| Formula | System | Method | Result |
|---|---|---|---|
| gaseous BiMeCl2 | - | PBE0-D3(BJ) | Bi-C bond length (central atom to ligand) 2.228 Å; Bi-Cl bond length (central atom to ligand) 2.442 Å; intrinsic atomic orbital charge on the central Bi 1.03 e; q_Bader(Bi), central atom 1.36 e |
| gaseous Bi(iBu)Cl2 | - | PBE0-D3(BJ) | Bi-C bond length (central atom to ligand) 2.245 Å; Bi-Cl bond length (central atom to ligand) 2.446 Å; intrinsic atomic orbital charge on the central Bi 1.00 e; q_Bader(Bi), central atom 1.33 e |
| gaseous Bi(vinyl)2 | name: divinylbismuth | ωB97X-D3(BJ) | Bi(center)–C(ligand) distance 2.197 Å; θ(C–Bi–C) 94 ° |
| gaseous Bi(iPr)3 | - | PBE0-D3(BJ) | Bi-C bond length (central atom to ligand) 2.286 Å; intrinsic atomic orbital charge on the central Bi 0.60 e; q_Bader(Bi), central atom 0.85 e |
| gaseous BiPh2 | name: diphenylbismuth | ωB97X-D3(BJ) | Bi(center)–C(ligand) distance 2.213 Å; θ(C–Bi–C) 95 ° |
| gaseous BiMe2(SH) | - | PBE0-D3(BJ) | Bi-C bond length (central atom to ligand) 2.245 Å; Bi-S bond length (central atom to ligand) 2.528 Å; intrinsic atomic orbital charge on the central Bi 0.75 e; q_Bader(Bi), central atom 1.02 e |
| gaseous BiMe2(SMe) | - | PBE0-D3(BJ) | Bi-C bond length (central atom to ligand) 2.250 Å; Bi-S bond length (central atom to ligand) 2.518 Å; intrinsic atomic orbital charge on the central Bi 0.74 e; q_Bader(Bi), central atom 1.01 e |